Within r2SCAN+rVV10, the reaction O-Ta(NMe2)4* + H2O + H2O → O-Ta(NMe2)3(OH)* + HNMe2 + H2O (co-reactant's ligand exchange; following O-H* + Ta(NMe2)5 → O-Ta(NMe2)4* + HNMe2; the grafted Ta is bonded to one O of the surface) on (101) face of α-cristobalite (SiO$_2$) bearing 4.9 single silanols (≡Si–OH) per square nanometre (simulation cell of area 1.63 nm²) is found to have a post-reaction bond distance R(Ta-O) of the newly formed bond of 1.91 Å.